Simulation summary

## N_O near the a-HfO2/a-SiO2 interface, 1.3 Å deep in the a-HfO2 layer measured from interface 1, bonded to 3 Hf
HISS results
remark: one site in one model; a metastable level in HSE06; includes a wider rearrangement of the stack; not converged with the cell's size; the same calculation in HSE06 missed its lab check
thermodynamic charge-state transition energy (+2/+1) measured from the valence band top of amorphous HfO2: 3.09 eV
thermodynamic charge-state transition energy (+1/0) measured from the valence band top of amorphous HfO2: 2.39 eV

## borosilicate glass with four B to 15 Si (modelled as Si30B8O72), one N2 molecule, at one cell's lowest site, centred 3.52 Å from the nearest atom of the undisturbed glass, closest contact N to O 3.24 Å
PBE0-D3(BJ) on r2SCAN+rVV10 geometries results
remark: not checked against measurements; the glass is a bond-switching model
solution energy E_sol (gas-phase reference, negative = bound): -0.32 eV

## clean Pt(111), Si atom (in Cl2Si; bonded to 2 Cl, and to 3 Pt of the surface) of reacted Si2Cl6 (split into Cl3Si (on Pt), Cl2Si (on Pt) and Cl (on Pt)), adsorbate coverage of 0.94 per nm²
r2SCAN on r2SCAN+rVV10 geometries results
remark: other products may be lower
net Bader charge of the silicon atom in the ground state: 2.38 e
Si Bader charge (core-hole state, incl. hole charge): 1.30 e
gain in QTAIM electron population of the adsorbate due to the core hole (exaggerates the charge transfer): 1.66

## non-crystalline In–Ga–Zn oxide with [In]:[Ga]:[Zn] = 3:1:1, 18 O atoms (those within 4 Å of the defect) at an O vacancy with one H 2.9 Å away (charge -1; as H on metal; the missing O was bonded to 2 In, 1 Ga and 1 Zn; the metals nearest to the vacant site are Ga at 1.4 Å, In at 2.0 Å, In at 2.2 Å, Zn at 2.4 Å and Ga at 3.2 Å)
r2SCAN meta-GGA results
remark: not checked against measurements; a learned potential made the glass; the structure isn't a minimum in HSE06; it may ionize in a larger cell; metals trap two of the electrons, and in HSE06 such forms are almost never as stable as charge +1; without the cell's charged background, about 0.2 eV higher per unit of positive charge
initial-state ⟨EB(defect) − EB(no defect)⟩ for the O 1s level of the same atoms: -0.10 eV

## excess Ti atom in non-crystalline Si3N4, q = +1, mean over supercells
DD-PBE0 on r2SCAN geometries results
remark: not checked against measurements; a learned potential made the glass; the guest binds to a flaw of the glass in some cells; a lower path may be missing; charge or spin leaves the guest in some cells
energy barrier to migrate 10 Å from the most stable site: 4.09 eV

## (101) face of α-cristobalite (SiO2) bearing 4.9 single silanols (≡Si–OH) per square nanometre, reaction O-H* + SiMe(OMe)3 + MeNH2 → O-SiMe(OMe)2* + MeOH + MeNH2 (first ligand exchange), A_cell = 1.63 nm²
r2SCAN+rVV10 results
remark: not checked against measurements
coadsorption energy of both molecules in the pre-reaction state, negative when bound: -1.85 eV
reaction energy from separated reactants to separated products: -0.58 eV
energy of the separated products relative to the separated reactants for the best site identified: -0.83 eV
energy of reaction with all products still adsorbed, relative to the isolated reactants: -1.78 eV
E_des (both gaseous products): 1.20 eV

## clean Nb(110), ordered monolayer of the carboxylic acid C9H18O2 (R-COOH → RCOO* + ½ H2, R = octyl), coverage 5.21 molecules nm⁻², 2 per surface cell
r2SCAN+rVV10 on rev-vdW-DF2 geometries results
remark: this kind of calculation missed its lab check; such changes were mostly too negative; a carboxylate has bent over, and binds through its carbon too
work-function modification Δϕ due to the coating: -1.29 eV

## hafnium zirconate (HfZrO4) (space group Pc), La_{Zr}–Ti_{Hf} center, polar orthorhombic phase, Hf and Zr in alternate (001) planes, charge 0, spin 1/2, about C1 symmetry, nucleus: Ti with 7 O at 1.82 to 2.59 Å, part of the defect, 2.59 Å from the atom with the most spin
HSE06 hybrid DFT results
remark: a lower, rearranged state exists
atomic spin population (Voronoi partitioning): -0.026 electrons
atomic s spin population ρs (PAW sphere): -0.001 electrons
net p-electron spin within the atom's projector augmented-wave sphere: -0.002 electrons
atomic d spin population ρd (PAW sphere): -0.024 electrons

## defect complex of an oxygen vacancy and an added nitrogen atom near the a-HfO2/a-In3GaZn2O8 heterointerface, within non-crystalline HfO2, 0.1 Å from interface no. 1
HSE06 hybrid DFT results
remark: one site in one model
integrated spin density in charge state +5: 0.00 μ_B
nearest-neighbour distance of the N atom (N–O), q = +5: 1.211 angstrom
IAO atomic charge of N for the defect in charge state +5: 0.33 e

## copper dialuminide (CuAl2) (space group I4/mcm), random distribution of Ir on the Cu sublattice, defect-to-lattice-site ratio 11.9:100, corresponding to 36% of the copper positions
r2SCAN on PBEsol geometries results
g(EF), electronic density of states per atom at the Fermi level: 0.37 states/(eV atom)

## TiI4 adsorbed on Al-terminated γ-TiAl(110) precovered with 3.7 CH3CH(CH2)CH3 per nm², slab cell with a surface area of 1.37 nm²
r2SCAN+rVV10//rev-vdW-DF2 results
remark: the same calculation in rev-vdW-DF2 missed its lab check on clean surfaces; the surface itself rearranges; the energy of spin polarization is rev-vdW-DF2's; an adsorbed state may be short-lived; may include a further rebuilding of the surface; the slab's lower magnetic state isn't used; it binds differently on the clean surface
coverage-induced change in adsorption energy from the clean surface (positive if weaker): 0.13 eV

## reaction Si3H8* → SiH3SiH2SiH2* + H* on Si-terminated PtSi(011) (axes b < a < c) precovered with 3.8 CH2CHCH2 per nm², slab cell with a surface area of 1.58 nm²
r2SCAN+rVV10//rev-vdW-DF2 results
remark: the same calculation in rev-vdW-DF2 missed its lab check on clean surfaces' barriers; the saddle has no imaginary mode on a rigid slab; it binds differently on the clean surface
ΔEa,app (covered − clean), with gas-phase reference states: 0.55 eV

## non-crystalline In–Ga–Zn oxide with [In]:[Ga]:[Zn] = 1:4:1, Ga atom (with a share of the trapped electrons; neighbours O at 1.96, 2.01 and 2.03 Å; nearest metal Ga at 3.11 Å; 1.55 Å from the defect) at an O vacancy (charge 0; the missing O was bonded to 1 In and 3 Ga; nearest metals Ga at 1.5 Å, Ga at 2.0 Å, Ga at 2.4 Å, In at 2.5 Å and Ga at 3.2 Å)
r2SCAN meta-GGA results
remark: a learned potential made the glass
change in atomic-sphere s occupancy Δns (same atom, with the defect minus without): 0.20

## non-crystalline In-Zn oxide of metal composition In:Zn = 1:5, Zn atom (bonded to 4 O; 3.52 Å from the defect) at an O vacancy holding two H (charge 0; as two H on metals; the missing O was bonded to 2 In and 2 Zn; nearest metals Zn at 2.1 Å, Zn at 2.1 Å, In at 2.2 Å, In at 2.8 Å and Zn at 3.2 Å)
LAK on r2SCAN geometries results
remark: such values missed their lab check; a learned potential made the glass
C_Q(⁶⁷Zn): -13.8 MHz

## heavily doped GaP (F-43m) with 1.56% substitution of P by Si ([Si] = 3.9×10²⁰ cm⁻³), periodically repeated neutral dopants, lattice constants fixed at the undoped r2SCAN values, no SOC
LAK on r2SCAN geometries results
remark: the same calculation in HSE06 missed its lab check
hole effective mass from the plasma frequency: 0.531 m0
plasma energy Ep without background dielectric screening: 1.00 eV

## substitutional molybdenum impurity at the Σ5 (210)[001] symmetric tilt grain boundary in face-centered cubic copper, coverage of 1 Mo per 0.14 nm² of grain boundary, loaded in tension perpendicular to the boundary at 0 K without Poisson contraction, 30-site bicrystal supercell with a smallest lateral dimension of 3.6 Å and boundaries separated by 12 Å, strain referenced to the pristine bicrystal's length
r2SCAN meta-GGA results
distance between the Cu-Mo neighbours that the load stretches most (at the highest stress): 3.53 Å
largest empty-sphere radius at the maximum stress, measured to nuclear centres: 2.4 angstrom
largest in-plane relative displacement of adjacent atoms at the maximum stress: 0.1 angstrom